* Sm2MnTiO6 in P21/c: r²SCAN+U (remark: 4f moments left out) magnetic moment 0.00 μ_B/atom
* cubic Sn$_2$Ni in Fm$\bar{3}$m, no. 225: r2SCAN magnetic moment 0.00 μ_B/atom
* Ge2Te3 in C2: r2SCAN magnetic moment 0.00 μ_B/atom
* Ti3SnO in Cmcm: r2SCAN magnetic moment 0.00 μ_B/atom
* rhombohedral La$_2$PbBr$_2$ in R$\bar{3}$m, no. 166: r²SCAN+rVV10 magnetic moment 0.00 μ_B/atom
* orthorhombic VCdNaO$_4$ in Cmcm, no. 63: r2SCAN magnetic moment 0.00 μ_B/atom
* tetragonal CuHfGe in I4/mmm, no. 139: r2SCAN magnetic moment 0.00 μ_B/atom
* cubic RhSbS in P2$_1$3, no. 198: r²SCAN+rVV10 magnetic moment 0.00 μ_B/atom
* tetragonal SrLi$_4$P$_3$ in I4/mmm, no. 139: r2SCAN magnetic moment 0.00 μ_B/atom
* tetragonal Ta$_2$LaLi$_2$O$_7$ in I4/mmm, no. 139: r2SCAN magnetic moment 0.00 μ_B/atom
* α-bismuth telluride: vdW-DF-cx magnetic moment 0.00 μ_B/atom
* La2InGe2 in P4/mbm: r2SCAN magnetic moment 0.00 μ_B/atom